## low-density amorphous InGaZnO4 (5.53 g/cm³), O atom (bonded to 1 In and 2 Ga; 2.65 Å from the defect) at an O vacancy holding one H (charge +1; as H on metal; the missing O was bonded to 2 In and 1 Ga; nearest metals Ga at 2.0 Å, In at 2.1 Å, In at 2.7 Å, Ga at 3.0 Å and Zn at 3.3 Å)
DFT-r2SCAN results
remark: such values missed their lab check; a learned potential made the glass
¹⁷O quadrupolar coupling constant C_Q: 5.54 MHz
electric field gradient asymmetry parameter: 0.17